* Nb12In3Ga (space group Pmmm): r2SCAN absorption of a small sphere in water (400 to 700 nm) 11 μm²/μm³, absorption of a small sphere in water (700 to 1350 nm) 4.6 μm²/μm³
* orthorhombic Pt₆Cu₅Al (space group Cmmm): r2SCAN absorption of a small sphere in water (400 to 700 nm) 17 μm²/μm³, absorption of a small sphere in water (700 to 1350 nm) 4.8 μm²/μm³
* trigonal LiAcPt₂Ge₂ (space group P3̄m1): r2SCAN absorption of a small sphere in water (400 to 700 nm) 25 μm²/μm³, absorption of a small sphere in water (700 to 1350 nm) 5.9 μm²/μm³
* orthorhombic TiSb₂ (space group Pnma): r2SCAN absorption of a small sphere in water (400 to 700 nm) 7.6 μm²/μm³, absorption of a small sphere in water (700 to 1350 nm) 2.9 μm²/μm³
* tetragonal HfV₂Al₄ (space group I4/mmm): r2SCAN absorption of a small sphere in water (400 to 700 nm) 14 μm²/μm³, absorption of a small sphere in water (700 to 1350 nm) 4.3 μm²/μm³
* NiPdSb (space group P4/nmm): r2SCAN absorption of a small sphere in water (400 to 700 nm) 21 μm²/μm³, absorption of a small sphere in water (700 to 1350 nm) 5.5 μm²/μm³
* ZnGa2Bi2 (space group P4/mbm): r2SCAN absorption of a small sphere in water (400 to 700 nm) 7.9 μm²/μm³, absorption of a small sphere in water (700 to 1350 nm) 1.5 μm²/μm³
* B2 ScSb: r2SCAN absorption of a small sphere in water (400 to 700 nm) 14 μm²/μm³, absorption of a small sphere in water (700 to 1350 nm) 8.5 μm²/μm³
* tetragonal BaNiZnGa₂ (space group P4/mmm): r2SCAN absorption of a small sphere in water (400 to 700 nm) 13 μm²/μm³, absorption of a small sphere in water (700 to 1350 nm) 4.6 μm²/μm³
* triclinic Ga₄Al₂Sn (space group P1̄): r2SCAN absorption of a small sphere in water (400 to 700 nm) 3.1 μm²/μm³, absorption of a small sphere in water (700 to 1350 nm) 0.94 μm²/μm³
* monoclinic BaNiGa (space group C2/m): r2SCAN+rVV10 absorption of a small sphere in water (400 to 700 nm) 26 μm²/μm³, absorption of a small sphere in water (700 to 1350 nm) 7.6 μm²/μm³
* Ni2Pd2Pt (space group Immm): r2SCAN absorption of a small sphere in water (400 to 700 nm) 15 μm²/μm³, absorption of a small sphere in water (700 to 1350 nm) 2.9 μm²/μm³
* tetragonal SrPt₂Zn₉ (space group I4₁/amd): r2SCAN absorption of a small sphere in water (400 to 700 nm) 17 μm²/μm³, absorption of a small sphere in water (700 to 1350 nm) 3.7 μm²/μm³
* tetragonal HfTe (space group I4₁md): r2SCAN absorption of a small sphere in water (400 to 700 nm) 13 μm²/μm³, absorption of a small sphere in water (700 to 1350 nm) 4.5 μm²/μm³
* Sr2Zn2Ge (space group C2/m): r2SCAN absorption of a small sphere in water (400 to 700 nm) 22 μm²/μm³, absorption of a small sphere in water (700 to 1350 nm) 6.4 μm²/μm³
* orthorhombic ScNiSn₃ (space group Cmmm): r2SCAN absorption of a small sphere in water (400 to 700 nm) 13 μm²/μm³, absorption of a small sphere in water (700 to 1350 nm) 3.7 μm²/μm³